Calculated properties

monoclinic gallium(III) oxide, Pd_Ga defect, on the Ga site with 6 O neighbours at a mean 2.00 Å, net spin 1 μB at charge 0 and 2 μB at charge -1; HISS (remark: the host also self-traps holes; from an extrapolated curve; such barriers missed their lab check, and real ones can be far lower); classical hole trapping barrier from configuration-coordinate potential energy curves, defect charge -1 before capture 0.93 eV
4H-silicon carbide, Sc_Si-H_i complex, on the quasi-cubic site of Si, net spin 1 μB at charge -1 and 0 μB at charge -2, in a metastable form at charge -1; DD-r2SCAN (remark: one charge is never the lowest (negative U); such barriers missed their lab check, and real ones can be far lower); height of the crossing point above the initial-state minimum in the configuration coordinate diagram, electron capture at q = -1 0.44 eV; Eb (Marcus), electron capture, q = -1 0.94 eV
cubic indium(III) oxide, As_O defect, net spin 1 μB at charge +2 and 0 μB at charge +1; HISS (remark: it has rearranged away from the named sites; one charge is never the lowest (negative U); such barriers missed their lab check, and real ones can be far lower); height of the crossing point above the initial-state minimum in the configuration coordinate diagram, electron capture at q = +2 0.12 eV; Eb (Marcus), electron capture, q = +2 0.13 eV
wurtzite zinc(II) oxide, C_O defect, net spin 2 μB at charge 0 and 1 μB at charge -1; HISS (remark: the carrier changes its orbital on the way; from an extrapolated curve; such barriers missed their lab check, and real ones can be far lower); classical hole trapping barrier from configuration-coordinate potential energy curves, defect charge -1 before capture 1.26 eV
wurtzite aluminum nitride, Al_N defect, net spin 3 μB at charge +1 and 2 μB at charge 0; HSE06 hybrid DFT (remark: the carrier changes its orbital on the way; from an extrapolated curve; such barriers missed their lab check, and real ones can be far lower); height of the crossing point above the initial-state minimum in the configuration coordinate diagram, electron capture at q = +1 0.62 eV
monoclinic hafnia, N_O-v_O complex, on the O site with 4 Hf neighbours at a mean 2.20 Å and the O site with 3 Hf neighbours at a mean 2.08 Å, net spin 1 μB at charge 0 and 0 μB at charge -1, in a metastable form at charge -1; r2SCAN meta-GGA (remark: such barriers missed their lab check, and real ones can be far lower); height of the crossing point above the initial-state minimum in the configuration coordinate diagram, electron capture at q = 0 0.00 eV; Eb (Marcus), electron capture, q = 0 0.00 eV